Computed values

* (0001) surface of AlN with three fluorine atoms for every four outermost aluminum atoms, surface Al atom (bonded to 3 N, and to S of the adsorbate; 1.8 Å below the adsorbate-free surface's top heavy atom) beside intact adsorbed EtSH, adsorbed at an areal density of 1.00/nm²: r2SCAN ΔSCF on r2SCAN+rVV10 geometries (remark: its lab check passed, but had no case like this; the slab has an unscreened polarization field; a bond of the surface opens) relaxation contribution to the Al 2p3/2 chemical shift with respect to the substrate peak 0.01 eV